Calculated properties

CdAs2 [I4122] | PET-OMat-S (machine-learned potential) | lowest ω_opt(Γ) (< 0 if imaginary) 45.42 cm⁻¹
CaCuIr [Imma] | GGA-PBEsol | lowest ω_opt(Γ) (< 0 if imaginary) 97.06 cm⁻¹ | λ 0.657 | electron mean free path at 300 K 3.532 nm